Simulation summary

crystal; space group; theory; remark; net magnetization [μB/atom]
CoPd2TlH; Pmmm; r2SCAN; -; 0.0
Er2Mo4Mn3B6; R-3m; r2SCAN; 4f moments left out; 0.0
Nb7O17; C2/c; r2SCAN; the magnetic order is undecided; 0.0
NaMgSb; F-43m; r2SCAN; -; 0.0
BaCu4O5; C2/m; r2SCAN; -; 0.0
Pt8ReO4(PO4)(SO4)6; P-4; r2SCAN; -; 0.0
NiFeVO5; C2/c; r2SCAN+U; -; 0.0
LaBiFe2O6; R3; r2SCAN; -; 0.0
Ba2CuO3; Immm; HSE06; -; 0.0
TiPd3Si3; P63/mmc; r2SCAN; -; 0.0
Ni2NbO5; Pbca; r2SCAN+U; -; 0.0
Ta3N3SeS2; Pmmn; B3LYP; -; 0.0
Cu2Se3; C2/m; r2SCAN+rVV10; -; 0.0
Pb2MgIrO6; C2/m; r2SCAN; -; 0.0
NiMoN2; Amm2; r2SCAN; the magnetic order is undecided; 0.0
Ti2Zn3Sn; I41md; r2SCAN; -; 0.0
MnGaB; Imma; r2SCAN; the magnetic order is undecided; 0.7
Na2FeSc3O7; P63/mmc; r2SCAN+U; -; 0.0
Sr2Mn2AsP2H; Cmcm; r2SCAN; -; 0.0
Y3NiO6; P21/c; r2SCAN+U; the magnetic order is undecided; 0.1
Y2MgPdO5; P21/m; r2SCAN; -; 0.0
La2WO5; C2/m; r2SCAN; -; 0.0
Bi2IrTe5; R-3m; r2SCAN+rVV10; -; 0.0
TlVF3; P63/mmc; r2SCAN; -; 0.0
tantalum dinitride; P-3m1; r2SCAN; -; 0.0
Pt2Al3Si; Pn-3m; PBEsol; -; 0.0
AuWSe3; C2/m; r2SCAN+rVV10; -; 0.0
TeS2; C2; r2SCAN+rVV10; -; 0.0
Cr2Ge; I4/mcm; r2SCAN; -; 0.0
CsRbO; R-3m; r2SCAN; -; 0.0
V3Fe3Sn4; Cm; r2SCAN; the magnetic order is undecided; 0.0
Ag3InGeO5; Pna21; r2SCAN; -; 0.0